{"formula": "Cs3K2OsO6", "sg": "C2/m", "xc": "r²SCAN", "magnetic moment [μB per atom]": 0.1}
{"formula": "tetragonal Pt₃SmB", "sg": "P4mm", "xc": "r²SCAN", "absorption of a small sphere in water (400 to 700 nm) [μm²/μm³]": 12, "absorption of a small sphere in water (700 to 1350 nm) [μm²/μm³]": 2.9}